{"formula": "amorphous InGaZnO4 of low density (4.75 g/cm³)", "case": "O atom (bonded to 1 In and 3 Ga; 3.86 Å from the defect) at interstitial H (charge -1; as a hydroxyl; nearest metals Ga at 2.5 Å, Zn at 2.7 Å, In at 2.8 Å, In at 3.1 Å and In at 3.1 Å)", "xc": "HSE06 on r2SCAN geometries", "remark": "such values missed their lab check; a learned potential made the glass; metals trap two of the electrons, and in HSE06 such forms are almost never as stable as charge +1; includes a lasting rearrangement of the glass", "¹⁷O quadrupolar coupling constant C_Q [MHz]": 3.10}